Calculated properties

* Fe2Co (space group Fmmm), (001) surface, 12.1 Å film: GGA-PBE work function φ 4.76 eV
* BaSrLiReO6 (space group F-43m, cubic): GGA-PBE ε(0) 38.9
* ordered Ag2Se0.5Te0.5 (space group Pc, monoclinic): PBEsol+D3(BJ) (remark: doubtful: the gap is so narrow that the bands may be crossed or inverted) calculated E_g (direct) 0.380 eV
* In2GaP3 (space group I-4m2, tetragonal): SevenNet-0 (machine-learned potential) cell volume per atom 24.4 Å3/atom
* WMo2ReS8 (space group Pmm2, orthorhombic), S-site P (next to 1 Mo and 2 W), with 12.5% phosphorus: r²SCAN average DOS within approximately ±0.4 eV of the Fermi level 0.363 states/eV per atom
* HfZr4O10 (space group I4/m): GGA-PBEsol m_e* 0.79 m₀
* ordered Ta0.5Nb0.5N (space group Pmm2, orthorhombic), N-site O (next to 4 Nb and 2 Ta), 1 out of 16: PW91 (remark: doubtful: the average over energy may be far from the value at the Fermi level itself, and can even change the other way) average DOS within approximately ±0.4 eV of the Fermi level 0.082 states/eV per atom
* ordered GeS0.5Se0.5 (space group Pmc21, orthorhombic): rev-vdW-DF2 a 3.786 Å, lattice constant b 4.352 Å, unit-cell parameter c 10.78 Å, theoretical density 4.794 g/cm³, ⟨d_NN⟩ 2.487 Å, mean interlayer spacing ⟨d⟩ 5.388 Å